DFT results

IrNiFe2Ag3 (space group Cm) was studied in r2SCAN, where its ρ equals 11.09 g cm⁻³, its mean nearest-neighbour distance equals 2.558 Å, its lattice parameter a equals 11.69 Å, its b lattice parameter equals 2.799 Å, its cell parameter along the c axis equals 6.788 Å and its β angle of the conventional unit cell equals 112.2 °. rock-salt ZnTe (space group Fm-3m) was studied in PBEsol, where its ρ equals 7.109 g cm⁻³, its mean nearest-neighbour distance equals 2.825 Å, its lattice parameter a equals 5.649 Å and its Zn-site bond length averaged over the 6 nearest neighbours equals 2.825 Å. Experiment gives ZnTe (zincblende, F-43m) a density of 5.636 g/cm³. Within r2SCAN, C9Si7 (space group P3m1) is found to have a ρ of 3.085 g cm⁻³, a mean nearest-neighbour distance of 1.761 Å, a lattice parameter a of 2.784 Å, a cell parameter along the c axis of 24.43 Å and a C-site bond length averaged over the 4 nearest neighbours of 1.724 Å. Within r2SCAN, Rh3CoCu6Al2 (space group Cm) is found to have a ρ of 8.907 g cm⁻³, a mean nearest-neighbour distance of 2.496 Å, a lattice parameter a of 13.15 Å, a b lattice parameter of 3.858 Å, a cell parameter along the c axis of 6.876 Å and a β angle of the conventional unit cell of 120.9 °.